r2SCAN+rVV10 run on rhombohedral lithium tin arsenide LiSnAs (R-3m) finished: calculated band gap = 0.00 eV